{"formula": "dissociation of adsorbed SiH4 into adsorbed SiH3 and H on Br-precovered Mo(110) (6.2 Br atoms per nm²)", "case": "periodic surface cell of 1.12 square nanometres", "xc": "harmonic transition-state theory on rev-vdW-DF2", "remark": "this method missed its lab check on clean surfaces' barriers", "log10(s_r) at 300 °C, with s_r the reactive sticking coefficient without blocking by the layer": 0.0}
{"formula": "reaction Ru(cymene)(tmm)* → Ru(CH2C(CH)CH2)(cymene)* + H* on Ru(0001) precovered with 10.1 H per nm²", "case": "1.59 nm² cell, cymene: p-cymene, tmm: trimethylenemethane", "xc": "harmonic transition-state theory on RPBE//rev-vdW-DF2", "remark": "the search may have missed a lower arrangement of the layer; any barrier to entering the layer is left out; may be too fast, as any rise to the separated fragments isn't counted", "log10(s_r) at 300 °C, with s_r the reactive sticking coefficient without blocking by the layer": -18.7}
{"formula": "reaction Rh(cod)(Cp)* → Rh(cyclo[CH2CH2CHCHCH2CHCHCH])(Cp)* + H* on Rh(111) precovered with 7.6 O per nm²", "case": "1.57 nm² cell, cod: 1,5-cyclooctadiene", "xc": "harmonic transition-state theory on rev-vdW-DF2", "remark": "this method missed its lab check on clean surfaces' barriers; the layer rearranges into a higher form than its reference, and a lower one may exist; the search may have missed a lower arrangement of the layer; any barrier to entering the layer is left out; may be too fast, as any rise to the separated fragments isn't counted", "log10(s_r) at 300 °C, with s_r the reactive sticking coefficient without blocking by the layer": 0.0}
{"formula": "reaction Ir(MeCp)(chd)* → Ir(cyclo[C(CH2)CHCHCHCH])(chd)* + H* on Ir(111) precovered with 5.0 O per nm²", "case": "1.61 nm² cell, chd: 1,3-cyclohexadiene", "xc": "harmonic transition-state theory on optB88-vdW//rev-vdW-DF2", "remark": "the same calculation in rev-vdW-DF2 missed its lab check on clean surfaces' barriers; any barrier to entering the layer is left out; may be too fast, as any rise to the separated fragments isn't counted", "log10(s_r) at 300 °C, with s_r the reactive sticking coefficient without blocking by the layer": -0.1}
{"formula": "bond cleavage in Al(C2H5)3* yielding Al(C2H5)2* and C2H5* on the Al-terminated θ-CuAl2(001) facet with a pre-existing Cl adlayer of 8.2 atoms per nm²", "case": "periodic surface cell of 1.46 square nanometres", "xc": "harmonic transition-state theory on rev-vdW-DF2", "remark": "this method missed its lab check on clean surfaces' barriers; the surface itself rearranges; any barrier to entering the layer is left out; may be too fast, as any rise to the separated fragments isn't counted", "log10(s_r) at 300 °C, with s_r the reactive sticking coefficient without blocking by the layer": -5.6}
{"formula": "bond-breaking step that turns adsorbed Si3H8 into adsorbed SiH3SiH2SiH2 plus hydrogen adatom on Co/Si-terminated CoSi(100)", "xc": "harmonic transition-state theory on RPBE//rev-vdW-DF2", "remark": "it probably has a faster way to split; no saddle was found on the path", "log10 of the probability of reaction per surface impingement from the gas at 300 °C": 0.0}
{"formula": "surface reaction MoOCl4_ad → MoOCl3_ad + Cl_ad on Si-terminated MoSi2(112) (tetragonal phase) in the presence of 19.4 coadsorbed Mo per nm²", "case": "periodic surface cell of 1.24 square nanometres", "xc": "harmonic transition-state theory on r2SCAN+rVV10//rev-vdW-DF2", "remark": "the same calculation in rev-vdW-DF2 missed its lab check on clean surfaces' barriers; the saddle has no imaginary mode on a rigid slab; an earlier saddle may be higher; may be too fast, as any rise to the separated fragments isn't counted", "log10 of the probability of reaction per surface impingement from the gas at 300 °C": 0.0}
{"formula": "reaction Ni(acac)2* → Ni(CH3C(O)CC(CH3)O)(acac)* + H* on Al/Ni-terminated NiAl(110) precovered with 2.4 CH3 per nm²", "case": "1.64 nm² cell, acac: acetylacetonate", "xc": "harmonic transition-state theory on RPBE//rev-vdW-DF2", "remark": "any barrier to entering the layer is left out; may be too fast, as any rise to the separated fragments isn't counted", "log10(s_r) at 300 °C, with s_r the reactive sticking coefficient without blocking by the layer": -29.5}
{"formula": "surface step AlH2(N(CH3)2)* → AlH2* + N(CH3)2* on the Al/Ir-terminated IrAl(110) surface", "xc": "harmonic transition-state theory on rev-vdW-DF2", "remark": "this method missed its lab check on barriers", "log10 of the probability of reaction per surface impingement from the gas at 300 °C": 0.0}